Calculated properties

## MnNi₇ in Fm-3m, -0.75% biaxial strain in the (001) plane
DFT-HSE06 results
remark: doubtful: the cells may be in different spin or electronic states, so their differences needn't come from the stated change
net magnetization: 1.16 μB per atom

## VInSbF6 in P3, +1% biaxial strain in the (0001) plane
DFT-r2SCAN results
net magnetization: 0.33 μB per atom

## CoPt₂Pd in P4/mmm
DFT-PBEsol results
net magnetization: 0.73 μB per atom

## Ca₃CoO₆ in C2/m
DFT-HSE06 results
net magnetization: 0.30 μB per atom

## TiMnAl₂ in P4/mmm
DFT-r2SCAN results
net magnetization: 0.77 μB per atom

## Ni2In in Fd-3m, on the lattice of Cu2In
DFT-HSE06 results
net magnetization: 0.44 μB per atom

## Sc₂MnNiAu₈ in I4/mmm
v2-sregTM results
net magnetization: 0.34 μB per atom

## RuNi₅Sn₂ in I4/mmm
DFT-r2SCAN results
net magnetization: 0.30 μB per atom

## Fe₂CoIr₆ in P-31m
PBEsol+SOC results
net magnetization: 0.71 μB per atom

## Rb₂MnI₄ in I4/mmm, -2.25% biaxial strain in the (001) plane, other dimensions held
DFT-r2SCAN results
net magnetization: 0.00 μB per atom

## Sm2ZnAl in P4/mmm, on the lattice of Sm2ZnIn
DFT-r2SCAN results
net magnetization: 3.02 μB per atom

## Ca₂RuPtO₆ in C2/m
PBEsol+SOC results
net magnetization: 0.18 μB per atom

## full-Heusler MnRu₂Sn
HISS results
remark: not the ground state
net magnetization: 0.92 μB per atom

## MnFeAl₃ in Cmcm
DFT-r2SCAN results
net magnetization: 0.96 μB per atom

## VIn₃O₄Cl₄ in Fmm2
BEEF-vdW results
net magnetization: 0.17 μB per atom

## YTiBr₂Cl₄ in P1
DFT (LDA) results
net magnetization: 0.12 μB per atom

## FeNi5 in P2/m
optB86b-vdW results
net magnetization: 0.98 μB per atom

## Co2NiAl in P4/mmm, at 12 GPa
r²SCAN+SOC results
net magnetization: 0.77 μB per atom

## RuTiAl in I4mm, +4.5% shear strain between [110] and [001]
DFT-r2SCAN results
net magnetization: 0.32 μB per atom

## Fe₆BSi₂ in P-62m
DFT (LDA) results
net magnetization: 1.28 μB per atom

## Li₂CrOF₅ in Cm
revPBE0 results
net magnetization: 0.11 μB per atom

## Co4Al3Ge in P4/mmm, -1% biaxial strain in the (001) plane
PBEsol+SOC results
net magnetization: 0.15 μB per atom

## MnZn₆CoN₂ in I4/mmm
DFT-PBEsol results
remark: doubtful
net magnetization: 0.12 μB per atom

## L11 CuNi in R-3m
DFT-PBEsol results
remark: doubtful
net magnetization: 0.00 μB per atom